DFT results

Q: What does r2SCAN give for an O atom (neighbours In at 2.14 Å (which has 6 O), In at 2.15 Å (7 O), In at 2.19 Å (6 O), In at 2.26 Å (5 O)) in non-crystalline In-Zn oxide of metal composition In:Zn = 5:1 (pristine, quenched model 6) (remark: not checked against measurements; a learned potential made the glass)?
A: The initial-state ΔBE(O 1s) vs. the O mean in the defect-free film is -0.03 eV.

Q: What does r²SCAN with half a core hole give for an O atom (neighbours Ga at 1.81 Å (which has 4 O), Ga at 1.88 Å (5 O), In at 2.10 Å (6 O); 3.44 Å from the defect) at an O vacancy (charge 0; the missing O was bonded to 3 In and 1 Ga; nearest metals In at 1.9 Å, In at 2.1 Å, In at 2.4 Å, Ga at 2.4 Å and Ga at 3.7 Å) in amorphous In-Ga-Zn oxide (In:Ga:Zn = 3:2:1) (remark: such values missed their lab check; a learned potential made the glass; it may ionize in a larger cell)?
A: The change in oxygen K-edge X-ray absorption onset energy from that of the same atom without the defect is -0.10 eV and the O K-edge NEXAFS centroid shift referenced to the same atom without the defect is 0.08 eV.

Task: estimate the HSE06 on r²SCAN geometries result for rhombohedral InGaZnO4 (R3m) with Ta substituting for 25% of the Zn (3.1×10²¹ dopants per cm³) (Ga/Zn layer-ordered crystal, periodic neutral dopants on Cs sites, pristine r2SCAN cell, no SOC) (remark: not checked against measurements; another form is close in energy, and other methods may prefer it; unreliable, as the coarse k-mesh may polarize the carriers falsely).
Answer: spin splitting at the bottom of the conduction band (E_minority − E_majority) 0.095 eV

Q: What does DD-PBE0 on HSE06 geometries give for a substitutional Pd impurity at the Ti site in rutile TiO2 (charge -1, spin 1/2, about D2h symmetry, nucleus: O with 3 Ti at 1.94 to 1.96 Å, 4.56 Å from the atom with the most spin, mean of 2 alike)?
A: The ¹⁷O isotropic hyperfine coupling constant is -2.53 MHz, the uniaxial hyperfine constant b of the oxygen-17 nucleus (A∥ = a + 2b) is -1.02 MHz, the ¹⁷O nuclear quadrupole coupling e²Qq/h is 1.25 MHz and the local spin population from Voronoi analysis is 0.006 electrons.

Q: What does r²SCAN molecular dynamics give for the Ga recoil in GaN in P6_3mc (wurtzite phase, primary knock-on atom with 4 N nearest neighbors, 192-atom simulation cell, T = 0 K, initial velocity along [-0.73 1 -0.27 -0.28], 43° from the vector to a nearest neighbor, aimed 1.0 Å wide of the N atom 3.6 Å ahead, one 61.6 eV recoil event)?
A: The potential energy increase ΔU with respect to the ideal lattice after 58.05 fs is 37.07 eV and the potential energy increase ΔU with respect to the ideal lattice after 85.77 fs is 42.35 eV.

Task: estimate the r2SCAN result for a suspended (010)-oriented film, 0.2 nm in thickness, of Ru2Si in Pnma (1-atom-thick layer) (remark: this method missed its lab check on elements' work functions; magnetic here, unlike the bulk, perhaps spuriously).
Answer: WF 4.70 eV

Task: estimate the r²SCAN with half a core hole result for an O atom (neighbours In at 2.13 Å (which has 5 O), In at 2.13 Å (6 O), In at 2.14 Å (6 O), In at 2.35 Å (5 O)) in amorphous 3:1:1 indium-gallium-zinc oxide (defect-free, melt-quenched sample 8, broadened by 1 eV, energy scale aligned to the experimental peak of ZnO) (remark: not checked against measurements; a learned potential made the glass).
Answer: absolute height of the 1st of 3 peaks in the oxygen K-edge absorption spectrum 1.07 Mb, O K-edge absorption cross section at the 2nd of 3 peaks 1.00 Mb and maximum cross-section of the 3rd of 3 peaks in the O K-edge absorption spectrum 0.96 Mb

Task: estimate the LDA + Kubo-Greenwood on PBEsol geometries result for randomly placed interstitial C atoms in TiAl in P4/mmm (5.9 per 100 lattice sites, atoms at rest, averaged over directions) (remark: not checked against measurements).
Answer: residual (zero-temperature) resistivity 43.6 uOhm cm and concentration-normalised residual resistivity of the defects 7.4 μΩ cm per % of sites

Q: What does PBE0-D3(BJ)/SMD//B3LYP-D4 give for the aqueous oxidation of the Si-Si bond of SiH3-SiH3 (a cluster model of silicon) by H2O2 (6 further explicit waters, etchant at 1 mol/L, a second alternative to the lowest path found, multistep oxidation) (remark: this method missed its lab check)?
A: The largest free energy barrier at 25 °C measured from the reactants or any preceding minimum is 113.6 kJ mol⁻¹.

Q: What does r2SCAN give for Mn on the Co site at the CSL interface between Si-terminated CoSi2(111) and N-terminated TaN(0001) in the WC structure (one solute per 0.86 nm² of interface, lattice-matched at 7:12 surface cells with a 10.9° twist, mismatch strain of -2.2% and -2.2% taken up by TaN) (remark: not checked against measurements; an idealized interface, with no sites tried inside the TaN; a lower structure may exist; the clean interface may be only metastable; the conductor would break within itself first; the fracture surfaces are metastable)?
A: The surface segregation energy of a substitutional solute from bulk CoSi2 onto the CoSi2 fracture surface (< 0 when bound) is -0.56 eV.

Task: estimate the HSE06 result for interstitial H (charge 0; as H on metal; nearest metals Zn at 1.7 Å, Zn at 1.7 Å, Ga at 3.0 Å, Zn at 3.3 Å and In at 3.4 Å) in amorphous InGaZnO4 of low density (5.53 g/cm³) (remark: not checked against measurements; a learned potential made the glass; the structure isn't a minimum in HSE06).
Answer: energy relative to the mean of the two neighbouring charge states, positive if this form is never stable, counting only the hydride at -1 2.17 eV

Task: estimate the r²SCAN+rVV10 result for a bilayer of H-WSTe (Te-W-S from the bottom) on H-WSTe (S-W-Te from the bottom) in AbA AbA stacking (stacking sequence read from the bottom up, capital letters denote anions) (remark: not checked against measurements).
Answer: total energy relative to the AbA BcB configuration 61.89 meV per unit cell and interlayer spacing d (between the facing atomic planes) 4.269 angstrom

Task: estimate the harmonic transition-state theory on r²SCAN+rVV10//rev-vdW-DF2 result for Mo(NH3)(PF3)3* dissociation to Mo(PF3)3* + NH3* on β-Mo2N(001) (Mo/N termination) (remark: the same calculation in rev-vdW-DF2 missed its lab check on barriers; the program warned about an electronic state).
Answer: log10 of the reverse rate coefficient in s⁻¹ per surface site at 300 °C, for unit coverages of the reacting species 9.1

Task: estimate the DD-r²SCAN result for Bi on a lattice site neighboring Se on a lattice site in diamond cubic Si in Fd-3m (spin magnetic moments of 0 and 1 μB in charge states +1 and 0, respectively) (remark: it has rearranged away from the named sites; such values missed their lab check).
Answer: classical (Franck-Condon) emission energy for radiative electron capture at charge +1 0.17 eV, vertical optical ionization energy, electron to the conduction band, initial charge state 0 0.27 eV, Eem^vert (h⁺ capture, initial q = 0) 0.88 eV and vertical photoionisation energy for hole release from charge state +1 0.98 eV

Task: estimate the PBEsol ΔSCF on r²SCAN+rVV10 geometries result for a surface Cu atom (bonded to 8 Cu, and to O of the adsorbate; 0.1 Å above the adsorbate-free surface's top heavy atom; one of 2 alike) beside intact adsorbed acetylacetone (enol) on adsorbate-free Cu(100) (at a coverage of 0.99/nm²) (remark: its lab check passed, but had no case like this).
Answer: Cu 2p3/2 binding energy (referenced to the Fermi level, calibrated to one measured line) 932.38 eV and XPS chemical shift of Cu 2p3/2 from the substrate component -0.43 eV

Task: estimate the TASK result for Sn_Ga near the a-HfO2/a-InGa3Zn2O8 interface (a-InGa3Zn2O8 side, 2.6 Å from interface 1, site with 4 O nearest neighbors) (remark: one site in one model; shallow levels aren't counted).
Answer: equilibrium charge state over the entire bandgap of amorphous InGa3Zn2O8 1 e